First-principles data

At the r2SCAN+rVV10 level, NaGe3P3 (space group Pmc21) shows a ΔEf of -0.21 eV per atom. According to BLYP, dinickel phosphide (Ni2P) (space group P-62m) has a ΔEf of -0.31 eV per atom. As measured, it has a formation enthalpy of -44.17 kcal/mol (298 K). At the revPBE+D3 level, β-NaFeO2-type lithium indium disulfide shows a ΔEf of -0.99 eV per atom. At the DFT-r2SCAN level, chalcopyrite zinc germanium diarsenide (space group I-42d) shows a ΔEf of -0.23 eV per atom. As measured, it has a formation enthalpy of -73.2 kJ/mol.